Calculated properties

Formula  Space group  System  Functional  Result
CdBiAs  C2/m  -  r2SCAN+rVV10  ΔHf 0.05 eV atom⁻¹
Hf2MoO6  P-1  neutral Mo vacancy, Mo-rich  r2SCAN+U  defect formation energy 4.55 eV
AgCu2AsTe4  I-42m  neutral missing Te atom, tellurium-rich environment  r2SCAN+rVV10  defect formation energy 1.19 eV
MnPt2  I41/amd  -  DFT (r2SCAN)  total magnetic moment per atom 0.00 μB per atom
ZnGa3ON3  P1  -  DFT (r2SCAN)  shear elastic modulus 91 GPa; Young's modulus E 235 GPa
ZrPdZn  P63/mmc  -  DFT (r2SCAN)  atomic volume 16.6 Å³/atom
Sc2SnTe4  Pnma  -  r2SCAN+rVV10  total magnetic moment per atom 0.00 μB per atom
AsTeS2  P1  -  DFT (r2SCAN)  density 3.41 g/cm³; E_coh per atom 2.81 eV atom⁻¹